Computed values

## hexagonal Mg₂HgO₃ in P6̄m2, #187
r²SCAN results
volume: 13.5 Å³/atom

## β-InSe in P63/mmc, +1% uniaxial strain along [1-100]
rVV10 results
volume: 31.0 Å³/atom